LAK ΔSCF on r2SCAN geometries run on InGaZnO4 in a low-density amorphous state at 5.24 g/cm³, In atom (neighbours O at 2.10, 2.12, 2.15, 2.23, 2.29 and 2.38 Å; nearest metal Zn at 3.14 Å), defect-free, quenched sample 5 (remark: not checked against measurements; a learned potential made the glass) finished: In 3d XPS binding energy shift vs. the mean over In atoms in the defect-free film = -0.09 eV